Calculated properties

crystal	system	method	remark	result
F-terminated Si(100)-(2×1) (one F per dimer atom)	etch step (*Si)2(*SiF)SnF + F2(g) → (*Si)2SnF2 + *SiF2 (F2 breaking the Sn-Si dimer bond; Sn in place of the reacting Si atom), 1.18 nm² slab model	r²SCAN+rVV10	-	change in the cell's outward dipole (after the step, with any gaseous product gone, from the surface before the step) -0.05 e Å
(100)-oriented Si0.5Ge0.5 with a 2×1 surface whose dimer atoms each carry one H	etch step (*Ge)(*Si)(*SiH)GeH + F2(g) → (*Si)(*SiH)GeHF + *GeF (F2 breaking the Ge-Ge back bond), at the Ge initially bonded to H (1.54 Å), Si (2.40 Å), Si (2.46 Å) and Ge (2.44 Å), breaking its 2.44 Å bond, 1.22 nm² cell	r²SCAN+rVV10	one random arrangement of the alloy	change in the cell's outward dipole (after the step, with any gaseous product gone, from the surface before the step) -0.14 e Å
fully dehydroxylated α-quartz SiO2(0001) surface terminated by siloxane bridges	reaction GaMe3 → GaMe2* + Me* (dissociative adsorption), lateral cell size 1.44 nm²	r²SCAN+rVV10	-	change in the cell's outward dipole (at the transition state, from the surface before the step) 0.66 e Å